Computed values

compound, symmetry, system, theory, remark, calculated electronic band gap [eV], experiment
Hf2Zr3O10, I4/mmm, +3.6% biaxial strain in the (001) plane, DFT (PBEsol), -, 2.72, -
CuAu-I Ga₀.₅Al₀.₅As, -, -, GW (G0W0 from PBE), -, 1.77, -
Hg2SSe, P-4m2, on the lattice of Cd2SSe, revPBE+D3(BJ), -, 0.00, -
ZrHfN2, P4/mmm, on the lattice of ZrTiN2, DFT (PBE), -, 0.00, -
Mn₂Co₂PdNi₃, Pmm2, -, LDA (VWN), -, 0.00, -
Zn₂SnSiO₆, R3, -2.4% biaxial strain in the (0001) plane, PBE0@PBE, -, 5.39, -
Tm, P6₃/mmc, -, DFT (PBE), -, 0.00, "band gap 0 eV (a metal, no gap)"
PbZnS2, P3m1, -, LDA (VWN), -, 0.79, -
8H-SiC, -, "+1.6% uniaxial strain along [1-100], other dimensions held", DFT (PBE), -, 1.70, "unstrained SiC (8H, P63mc): band gap 2.86 eV (indirect, exciton gap)"
Ga₅AlN₂P₄, Cm, "-3% uniaxial strain along [010], other dimensions held", PBE+D4, -, 0.18, -
ordered AlP₀.₂₅As₀.₇₅, Pmm2, -, DFT (r2SCAN), -, 1.68, -
Ti₄NbN₅, R3̄m, -1.6% uniaxial strain along [0001], DFT (r2SCAN), -, 0.00, -
ordered Sb₂Se₀.₅Te₂.₅, Cm, -, rVV10, doubtful: the gap is so narrow that the bands may be crossed or inverted, 0.08, -
MnZnS₂, Cm, -0.5% biaxial strain in the (001) plane, DFT (PBE), -, 1.23, -
ZnLu₂S₄, -, freestanding sheet, hybrid DFT (HSE06), -, 0.60, -
TaW₂, Fmmm, +1.2% uniaxial strain along [001], SCAN, -, 0.00, -
Pb2FeCoO6, Fm-3m, -, rSCAN, -, 0.00, -
Sr2OI2, Ibam, +1% biaxial strain in the (100) plane, GLLB-SC, -, 6.10, -
Mg₂SiO₄, Fd3̄m, -, PBE0, -, 7.38, "Mg2SiO4 (forsterite, Pnma): optical gap 7.5 eV (single crystal, onset of absorption, possibly excitonic, band gap may be higher, optical transmission)"
InGa₃Al₂N₆, P3m1, -2.4% biaxial strain in the (0001) plane, HSE06@PBE, -, 1.85, -
ordered Mg₀.₃₇₅Zn₀.₆₂₅S, Pm, "+2% biaxial strain in the (100) plane, other dimensions held", DFT (r2SCAN), -, 2.77, -
MgSnO3, Pm-3m, -, WC, -, 1.01, "MgSnO3 (phase not stated): optical gap 3.38 eV (film, direct allowed, spray-deposited from 1:1 Mg:Sn solution, annealed at 500 C, Tauc plot)"
B₂PN, P4̄m2, -0.8% biaxial strain in the (001) plane, GW (G0W0 from PBE), -, 1.25, -
SnSi₂O₆, C222, on the lattice of GeSi2O6, DFT (r2SCAN), -, 3.94, -